Computed values

Within TPSS, GaAl2B2P5 (space group R3m, rhombohedral) is found to have a me* of 0.40 m₀. In6As5Sb (space group P3m1) was studied in LDA (remark: doubtful: it includes the strain energy of another functional's geometry), where its formation energy equals -0.16 eV per atom. BaB2GeO6 (space group R-3, rhombohedral) (-1.5% uniaxial deformation along [0001]) was studied in r2SCAN+D3(BJ), where its lowest q = 0 optical phonon frequency ν_opt (minus sign if imaginary) equals 111.8 cm^-1, its one-third of the trace of the high-frequency dielectric tensor equals 3.112, its directionally averaged long-wavelength refractive index equals 1.764 and its ne − no equals -0.099. Within PET-OMat-S (machine-learned potential), MgAu5 (space group P-62m, hexagonal) (remark: without LO-TO splitting) is found to have a top zone-centre optical mode of 209 cm^-1. rock-salt aluminum monophosphide was studied in LDA (remark: without LO-TO splitting), where its top zone-centre optical mode equals 247 cm^-1. Experiment gives AlP (zincblende, F-43m) a zone-centre TO phonon of 54.5 meV. Within PBEsol, Cu3Y2AlO6 (space group C2/m) (remark: doubtful: the cell and its end members may not have kept one structure) is found to have a CuAlO2–CuYO2 mixing energy (R-3m endmembers as reference) of 66.05 meV/atom. BaRuAs (space group P4/nmm, tetragonal) was studied in r2SCAN, where its lowest q = 0 optical phonon frequency ν_opt (minus sign if imaginary) equals 62.21 cm^-1. Within r2SCAN, ordered LiMg0.5Zn0.5N (space group R3m, rhombohedral) is found to have a hole conductivity effective mass (directional harmonic mean) of 0.525 m₀. Within r2SCAN+D3(BJ), PtTiNb2S8 (space group P3m1, trigonal) is found to have a lattice parameter along the a axis of 3.425 Å, a unit cell dimension c of 22.78 Å, a crystal density of 4.916 g/cc, a nearest-neighbor distance averaged over all atoms of 2.438 Å, a minimum first-shell coordination distance d_min of Nb of 2.482 Å and a largest Nb–ligand distance in the first coordination shell of 2.484 Å. Tl2ZnSiTe4 (space group I-42m, tetragonal) was studied in PBEsol, where its VRH shear modulus G equals 15.14 GPa, its Young's modulus (Voigt–Reuss–Hill average) equals 38.62 GPa, its second-order elastic constant C11 equals 41.14 GPa, its second-order elastic constant C12 equals 20.47 GPa, its second-order elastic constant C13 equals 18.19 GPa and its second-order elastic constant C33 equals 66.75 GPa. SrCa2SSe2 (space group Immm, orthorhombic) (-2.4% equibiaxial strain in (001)) was studied in r2SCAN, where its strain energy equals 11.04 meV/atom and its average in-plane normal stress (+ tensile, − compressive) equals -2.853 GPa. Zr2Ir (space group I4/mmm, tetragonal) was studied in HSE06, where its DOS near EF (about ±0.2 eV) equals 0.374 states/eV per atom and its average vF equals 5.695 10⁵ m/s. Within GW (G0W0@r2SCAN), 2H-tungsten(IV) selenide is found to have a computed direct gap Eg,dir of 1.978 eV. As measured, it has a smallest direct gap of 1.78 eV (2H, single crystal, 117 K, A exciton series limit, n = 2 to 5, thickness above 200 nm, exciton absorption series). ordered Cu2FeSi0.5Ge0.5S4 (space group Pm, monoclinic) was studied in PBEsol, where its formation energy equals -0.40 eV per atom. Within EAM (force field), TaPt2Ni (space group I4/mmm, tetragonal) (remark: doubtful: it relaxed to a cell whose proportions differ from the given one's by over 8%) is found to have a lowest q = 0 optical phonon frequency ν_opt (minus sign if imaginary) of 95.07 cm^-1. Sn2O3 (space group C2/m) (+2% biaxial strain in the (001) plane, other dimensions held) was studied in MACE-MPA-0+D3(BJ) (machine-learned potential), where its lowest q = 0 optical phonon frequency ν_opt (minus sign if imaginary) equals 59.21 cm^-1. Within MACE-MPA-0 (machine-learned potential), TiRhAs (space group F-43m) is found to have a lowest q = 0 optical phonon frequency ν_opt (minus sign if imaginary) of 170.7 cm^-1. Within B1WC, tantalum monophosphide (space group I41md, tetragonal) is found to have a cell volume per atom of 15.4 Å^3/atom. MgRuAs (space group P4/nmm, tetragonal) was studied in LDA, where its cell volume per atom equals 16.5 Å^3/atom. Within TM, PdPt3S4 (space group Fmmm, orthorhombic) is found to have a computed VBM–CBM gap of 0.27 eV. SrPbWMoO8 (space group I-4) was studied in PET-OMat-S (machine-learned potential) (remark: without LO-TO splitting), where its top zone-centre optical mode equals 859 cm^-1. Sr2TaNbF14 (space group Pm) (-1.5% biaxial strain in the (001) plane) was studied in PET-OMAD-S+D3(BJ) (machine-learned potential), where its strain energy equals 1.941 meV/atom and its average in-plane normal stress (+ tensile, − compressive) equals -1.640 GPa. BaAg2 (space group P6/mmm, hexagonal) was studied in r2SCAN, where its lattice parameter along the a axis equals 4.859 Å, its unit cell dimension c equals 4.363 Å, its crystal density equals 6.572 g/cc, its nearest-neighbor distance averaged over all atoms equals 3.055 Å and its average nearest-neighbor distance around Ag (CN = 3) equals 2.805 Å. Within HSE06, MgY3N (space group Pm-3m, cubic) is found to have a νH of 0.238, an aggregate compressional wave velocity VP of 5.691 km/s, a S-wave velocity of the polycrystalline material of 3.337 km/s and a Debye temperature from elastic wave velocities of 385.9 K. Within PBEsol+SOC, PrAuGe (space group P63mc, hexagonal) is found to have a net magnetization of 0.67 μB per atom. Within HSE06, BaLa2YRu (space group P4/mmm, tetragonal) is found to have a DOS near EF (about ±0.2 eV) of 0.828 states/eV per atom. Within PBEsol, CrNi2Ag (space group P4/mmm, tetragonal) (at 2.5 GPa) is found to have a lowest q = 0 optical phonon frequency ν_opt (minus sign if imaginary) of 109.0 cm^-1. Within HSE06, HfWS2Se2 (space group C2/m) is found to have a computed VBM–CBM gap of 0.00 eV. Mo2CrMn3 (space group R-3m, rhombohedral) (ε_biax = +1% in the (0001) plane, all other strains zero) was studied in r2SCAN, where its DOS near EF (about ±0.2 eV) equals 1.383 states/eV per atom, its strain energy equals 5.010 meV/atom and its average in-plane normal stress (+ tensile, − compressive) equals 6.247 GPa. Within HSE06, Zr3MoCN3 (space group Amm2, orthorhombic) (remark: doubtful: it includes the strain energy of another functional's geometry) is found to have a formation energy of -1.27 eV per atom. Within HSE06, wurtzite lanthanum mononitride (remark: doubtful: it includes the strain energy of another functional's geometry) is found to have a formation energy of -1.44 eV per atom. In experiments on LaN (Fm-3m), the formation enthalpy is -71 kcal/mol (298 K). Within PBEsol, Cd4SiGeO8 (space group F-43m) (on the lattice of Zn4SiGeO8) is found to have a lowest q = 0 optical phonon frequency ν_opt (minus sign if imaginary) of -48.00 cm^-1, a one-third of the trace of the high-frequency dielectric tensor of 4.269, a directionally averaged long-wavelength refractive index of 2.066 and a ne − no of 0.000.